Computed values

According to r²SCAN+rVV10, BaLaBeO3F [C2/m] has a D_calc of 5.97 g/cm^3 and an E_coh per atom of 6.15 eV atom⁻¹.

In experiments on NbIr3 (Pm-3m), the density is 18.8 g/cm³ (L12). According to r2SCAN, NbIr3 [Pm-3m] has a D_calc of 18.75 g/cm^3, a formation energy ΔE_cp relative to the most competing phases of 9 meV atom⁻¹, an E_coh per atom of 7.63 eV atom⁻¹ and a N(E_F) of 0.31 per eV per atom.

At the r²SCAN+rVV10 level, the Ta-W compound Ta7W [Im-3m] shows a D_calc of 17.18 g/cm^3, a formation energy ΔE_cp relative to the most competing phases of 19 meV atom⁻¹, an E_coh per atom of 8.36 eV atom⁻¹ and a N(E_F) of 1.10 per eV per atom.

At the r2SCAN level, uranium zirconium carbide (UZrC2) [I41/amd] shows a D_calc of 10.23 g/cm^3, a formation energy ΔE_cp relative to the most competing phases of 22 meV atom⁻¹, an E_coh per atom of 7.22 eV atom⁻¹ and a N(E_F) of 0.57 per eV per atom.